{"compound": "rhombohedral NaIrSe₂", "space_group": "R3m, No. 160", "method": "DFT-PBEsol", "me* [m0]": 0.26}